Computed values

compound; space group; system; theory; remark; ⁹¹Zr quadrupole coupling constant C_Q [MHz]
monoclinic ZrO₂; P2₁/c, monoclinic; fluorine–niobium complex (FO–NbZr), charge +1, spin 1/2, on the O site with 3 Zr at a mean 2.09 Å, about C1 symmetry, nucleus: Zr with 7 O at 2.05 to 2.29 Å, 3.37 Å from the atom with the most spin; r2SCAN on HSE06 geometries; not checked against measurements; -25.3